Simulation summary

Within r2SCAN+rVV10, Ta(NMe2)5 adsorbed on α-cristobalite SiO2(101) with 4.9 Si-CH3 per nm² (coverage 0.61 per nm², intact) (remark: not checked against measurements) is found to have an adsorbate binding energy Eb (more negative = stronger binding) of -0.62 eV.
Within ωB97M-V//r2SCAN+rVV10, AlCl3 on Si(110) terminated by one H atom per surface Si atom (coverage 0.80 per nm², intact) (remark: not checked against measurements; counts from the monomer, though the vapour can be largely dimers) is found to have an adsorbate binding energy Eb (more negative = stronger binding) of -0.68 eV.